DFT results

gas-phase adduct of AlFI2 with HI preceding protonolysis to AlI3 and HF, multiplicity = 1 | ωB97X-D3(BJ) | scissile Al–F bond distance: 1.65 angstrom | bond order (Mayer) of the Al–F bond broken on going from reactants to products: 1.11 | scissile H–I bond distance: 1.61 angstrom | bond order (Mayer) of the H–I bond broken on going from reactants to products: 0.96 | Al-I bond distance (bond that forms during the reaction): 2.77 angstrom | Mayer bond index of the Al-I bond that the reaction creates: 0.46
the gas-phase protolysis Al(CH3CH(CH3)O)(CH3)F + HF → Al(CH3CH(CH3)O)F2 + CH4 | ωB97X-D3(BJ) | d(Al–F) of the new bond in the first product: 1.64 angstrom | Al–F Mayer bond order in the first product (new bond): 1.13 | first product's Hirshfeld charge on aluminum: 0.77 e | H-C distance (new bond, second product): 1.10 angstrom | Mayer bond order between the newly bonded H and C atoms in the second product: 1.00
gas-phase abstraction pathway from AlF3 + GeH3 to AlF2 + GeH3F | ωB97X-D3(BJ) | Al–F bond distance (reacting bond, first reactant): 1.64 angstrom | BO_Mayer(Al–F) of the reacting bond in reactant 1: 1.15 | net charge on the Al atom in reactant 1 by Hirshfeld partitioning: 0.86 e